Computed values

compound	space group	functional	result
Rh2SnP	Pmmn	r²SCAN	energy of formation -0.67 eV per atom
Ba2Zn3Al2	C2/m	r²SCAN	permittivity at 633 nm (ε1) -5.7; permittivity at 633 nm (ε2) 19